We ran r²SCAN on a (010) film of Sr2FeTaO6 (about 11 Å thick, with Se for the outermost O) and found that its workfunction is 6.07 eV.

We ran r²SCAN on a (110)-oriented film of Sc$_{2}$Au$_{3}$Ag (about 12 Å thick, with Cu for the outermost Ag) and found that its workfunction is 4.18 eV.